Calculated properties

Task: estimate the r2SCAN+rVV10 with HSE06 band edges result for the tetragonal Mo₂N(101)/monoclinic VS₄(111̄) interface (remark: this method failed a lab check: a barrier's change between two metals on one substrate).
Answer: electron Schottky barrier 1.05 eV and hole Schottky barrier 0.51 eV

Q: What does r2SCAN with HSE06 band edges give for ScAl3 on 3C-SiC(110) (remark: this method failed its lab check)?
A: The electron Schottky barrier is 0.55 eV and the hole Schottky barrier is 1.67 eV.

Task: estimate the r2SCAN+rVV10 with HSE06 band edges result for Fm-3m Cu(110) on P21/c LaTaO4(001) (remark: this method failed a lab check: a barrier's change between two metals on one substrate).
Answer: electron Schottky barrier 1.09 eV and hole Schottky barrier 3.91 eV

Q: What does r2SCAN with hybrid band edges give for amorphous Ta0.8Nd0.2O2.3 on 4H-SiC (remark: a learned potential made the glass; this method failed a lab check: barrier for electrons; 4f levels left out)?
A: The electron tunneling barrier is 0.313 eV.

Task: estimate the r2SCAN+rVV10 with HSE06 band edges result for the hexagonal Pt₂Ge(101̄0)/tetragonal TeO₂(101) interface (remark: this method failed a lab check: a barrier's change between two metals on one substrate).
Answer: electron Schottky barrier 1.94 eV and hole Schottky barrier 2.19 eV

Q: What does r2SCAN with HSE06 band edges give for TiSi on a 6H-SiC(0001) substrate (remark: this method failed its lab check)?
A: The electron Schottky barrier is 0.92 eV and the hole Schottky barrier is 1.99 eV.

Task: estimate the r2SCAN+rVV10 with HSE06 band edges result for the hexagonal TaSi₂(0001)/triclinic Mg₂V₂O₇(001) interface (remark: this method failed a lab check: a barrier's change between two metals on one substrate).
Answer: electron Schottky barrier 0.41 eV and hole Schottky barrier 3.81 eV

Task: estimate the r2SCAN+rVV10 with HSE06 band edges result for the B2 LiTl(111)/hexagonal K₃Bi(101̄0) interface (remark: this method failed a lab check: a barrier's change between two metals on one substrate).
Answer: electron Schottky barrier -0.32 eV

Q: What does r2SCAN+rVV10 with HSE06 band edges give for NiAl(110)/AlN(101̄0) (wurtzite type)?
A: The electron Schottky barrier is 3.05 eV.

Task: estimate the r2SCAN with HSE06 band edges result for YRh₅ on a N-terminated diamond(001) substrate (remark: this method failed its lab check).
Answer: electron Schottky barrier 3.31 eV and hole Schottky barrier 1.99 eV

Q: What does r2SCAN+rVV10 with HSE06 band edges give for the cubic HfRu(110)/rhombohedral CaCN₂(011̄2) interface (remark: this method failed a lab check: a barrier's change between two metals on one substrate)?
A: The electron Schottky barrier is 1.71 eV and the hole Schottky barrier is 3.15 eV.

Q: What does r2SCAN+rVV10 with HSE06 band edges give for Al(111)/HfSiO₄(100) (zircon type)?
A: The electron Schottky barrier is 2.07 eV.

Task: estimate the r2SCAN with hybrid band edges result for amorphous P0.7Ti0.3O2.35 on 4H-SiC (remark: a learned potential made the glass; this method failed a lab check: barrier for electrons).
Answer: electron tunneling barrier 1.645 eV

Q: What does r2SCAN+rVV10 with HSE06 band edges give for the monoclinic Hf₂Te(001)/trigonal BaMg₂P₂(0001) interface (remark: this method failed a lab check: a barrier's change between two metals on one substrate)?
A: The electron Schottky barrier is 0.40 eV and the hole Schottky barrier is 1.35 eV.

Task: estimate the r2SCAN+rVV10 with HSE06 band edges result for the rhombohedral LiPb(101̄1)/h-YInO₃(101̄0) interface (remark: this method failed a lab check: a barrier's change between two metals on one substrate).
Answer: electron Schottky barrier 0.16 eV and hole Schottky barrier 3.41 eV

Q: What does r2SCAN with hybrid band edges give for a-Ga₂O₃/1L WSe₂ (remark: a learned potential made the glass; this method failed its lab check)?
A: The electron tunneling barrier is -0.771 eV and the hole tunneling barrier is 3.694 eV.

Task: estimate the r2SCAN+rVV10 with HSE06 band edges result for the orthorhombic ScSi(010)/cubic Cs₂PtCl₆(111) interface (remark: this method failed a lab check: a barrier's change between two metals on one substrate).
Answer: electron Schottky barrier 1.71 eV and hole Schottky barrier 1.44 eV

Task: estimate the r2SCAN with HSE06 band edges result for CaSi on a ZnTe(110) substrate (remark: this method failed a lab check: a barrier's change between two contacts on one III–V crystal; this method failed a lab check: a barrier's change between two nitrides or other such compounds on Si or Ge).
Answer: electron Schottky barrier 0.45 eV and hole Schottky barrier 1.51 eV

Task: estimate the r2SCAN with HSE06 band edges result for Fe3Si on ZnO(0001) (remark: this method failed its lab check).
Answer: electron Schottky barrier -0.84 eV and hole Schottky barrier 3.34 eV

Task: estimate the r2SCAN with HSE06 band edges result for MoIr on a Ga₂AsSb(001) substrate (remark: this method failed its lab check).
Answer: electron Schottky barrier 0.18 eV and hole Schottky barrier 0.23 eV

Q: What does r2SCAN+rVV10 with HSE06 band edges give for the δ-TaNi₃(001)/hexagonal MoSe₂(0001) interface (remark: this method failed a lab check: a barrier's change between two metals on one substrate)?
A: The electron Schottky barrier is 0.59 eV and the hole Schottky barrier is 0.81 eV.

Task: estimate the r2SCAN with HSE06 band edges result for ScCu on a ZnTe(110) substrate (remark: this method failed its lab check).
Answer: electron Schottky barrier 0.72 eV and hole Schottky barrier 1.24 eV

Task: estimate the r2SCAN+rVV10 with HSE06 band edges result for 1L WSSe (Se side down) contacted by NbN(100) (remark: this method failed a lab check: a barrier's change between two contacts, against spectra).
Answer: electron Schottky barrier 0.343 eV and hole Schottky barrier 1.587 eV

Task: estimate the r2SCAN with hybrid band edges result for a-Ga₀.₆Ca₀.₄O₁.₁₁N₀.₁₂/GaN (remark: a learned potential made the glass; this method failed a lab check: barrier for electrons).
Answer: electron tunneling barrier 0.623 eV

Q: What does r2SCAN+rVV10 with HSE06 band edges give for the body-centered cubic Li(111)/orthorhombic MgB₄(100) interface (remark: this method failed a lab check: a barrier's change between two metals on one substrate)?
A: The electron Schottky barrier is 1.04 eV and the hole Schottky barrier is -0.36 eV.

Q: What does r2SCAN with HSE06 band edges give for HfNi₂Si₂ on a 3C-SiC(001) substrate (remark: this method failed its lab check)?
A: The electron Schottky barrier is 0.70 eV and the hole Schottky barrier is 1.52 eV.

Task: estimate the r2SCAN+rVV10 with HSE06 band edges result for the cubic TmAu(110)/cubic BAs(110) interface (remark: this method failed a lab check: a barrier's change between two metals on one substrate; 4f levels left out).
Answer: electron Schottky barrier 1.54 eV and hole Schottky barrier 0.22 eV

Task: estimate the r2SCAN with HSE06 band edges result for Ni₂Si on an AlSb(001) substrate (remark: this method failed a lab check: a barrier's change between two contacts on one III–V crystal; this method failed a lab check: a barrier's change between two nitrides or other such compounds on Si or Ge).
Answer: electron Schottky barrier 0.92 eV and hole Schottky barrier 0.65 eV

Q: What does r2SCAN with HSE06 band edges give for Ni₂Si on a GaN(0001̄) substrate (remark: this method failed its lab check)?
A: The electron Schottky barrier is 0.89 eV and the hole Schottky barrier is 2.26 eV.

Task: estimate the r2SCAN with HSE06 band edges result for W on an AlSb(110) substrate (remark: this method failed a lab check: a barrier's change between two contacts on one III–V crystal; this method failed a lab check: a barrier's change between two nitrides or other such compounds on Si or Ge).
Answer: electron Schottky barrier 0.84 eV and hole Schottky barrier 0.73 eV

Q: What does r2SCAN with HSE06 band edges give for CrB₂ on a ZnTe(001) substrate (remark: this method failed a lab check: a barrier's change between two contacts on one III–V crystal; this method failed a lab check: a barrier's change between two nitrides or other such compounds on Si or Ge)?
A: The electron Schottky barrier is 1.10 eV and the hole Schottky barrier is 0.86 eV.

Task: estimate the HSE06 result for CoSi₂(110)/Si(110) interface with interstitial H (1.59×10¹⁴/cm²) (remark: an idealized interface; the same calculation in r2SCAN failed its lab check).
Answer: n-type Schottky barrier height 0.56 eV and φB,p 0.59 eV